Simulation summary

crystal, symmetry, functional, computed band gap [eV]
InPaF₆, No. 67, HSE06, 2.74